Task: estimate the PET-OMat-S (machine-learned potential) result for Nb2Ru6B (Fm-3m, cubic).
Answer: atomic volume 14.0 Å³/atom

Task: estimate the r2SCAN+D3(BJ) result for a Sn-on-P substitution (SnP) in Al2NP (R3m, rhombohedral) (1 in 7).
Answer: a 3.345 Å, lattice constant c 18.18 Å, average distance from the impurity site to the 4 nearest atoms 2.625 Å and volume change per atom -1.438 %

Q: What does DFT (PBEsol) give for an Au-on-Pt substitution (AuPt) (site 3 of 3) in Pt3SnSeS7 (Cm, monoclinic) (16.7% Au) (remark: doubtful)?
A: The total magnetic moment per cell is 0.479 μB and the maximum local spin moment is 0.100 μB.

Q: What does PBEsol+D3(BJ) give for a (110)-oriented surface of cubic dilithium sulfide (10.1 Å film)?
A: The surface energy per unit area is 0.90 J/m^2.